Simulation summary

Within r²SCAN, Mg1 O3 Zn2 [P-3m1] is found to have a formation enthalpy of -2.05 eV/atom.
Ca4 O5 Zn1 [I4] was studied in LDA (remark: doubtful: it includes the strain energy of another functional's geometry), where its formation enthalpy equals -3.00 eV/atom.
Mn2FePdNi2 [P3m1] was studied in PBEsol, where its formation enthalpy equals 0.11 eV/atom.
Se8 V1 W3 [P-6m2] was studied in LDA (remark: doubtful: it includes the strain energy of another functional's geometry), where its formation enthalpy equals -0.62 eV/atom.
Ag2HgSiSeTe3 [Cm] was studied in HSE06, where its formation enthalpy equals -0.24 eV/atom.
K1 O4 Se1 [P-1] was studied in PBEsol, where its formation enthalpy equals -1.02 eV/atom.
Within PET-OMAD-S (machine-learned potential), As3 P1 Zn2 [Cmc2_1] is found to have a formation enthalpy of -0.05 eV/atom.
Co2 Mo1 Si4 W2 [P3m1] was studied in SCAN (remark: doubtful: it includes the strain energy of another functional's geometry), where its formation enthalpy equals 0.02 eV/atom.
Li4PtO4 [I4/m] was studied in PBEsol, where its formation enthalpy equals -1.47 eV/atom.
Hf3 Mo4 N7 [C2/m] was studied in MACE-MPA-0 (machine-learned potential), where its formation enthalpy equals -0.93 eV/atom.
Within PET-OMat-S (machine-learned potential), Ta8V3CrIr4 [Pm-3m] is found to have a formation enthalpy of -0.37 eV/atom.
Co7 Ru1 [P-6m2] was studied in PBEsol, where its formation enthalpy equals 0.07 eV/atom.
Al1 Co2 Sc2 [Immm] was studied in LDA, where its formation enthalpy equals -0.54 eV/atom.
Within optB88-vdW, Au4CuIn5 [P3m1] (remark: doubtful: it includes the strain energy of another functional's geometry) is found to have a formation enthalpy of 0.07 eV/atom.
Ni1 Pt1 Ru4 [P3m1] was studied in PBEsol, where its formation enthalpy equals 0.08 eV/atom.
Within PBEsol, Mn3 Rh4 V1 [Im-3m] is found to have a formation enthalpy of -0.13 eV/atom.